PBEsol run on Nb8C3N3 [C222] (remark: doubtful: it includes the strain energy of another functional's geometry) finished: mixing enthalpy with respect to I4/mmm Nb4N3 and I4/mmm Nb4C3 = 7.677 meV atom⁻¹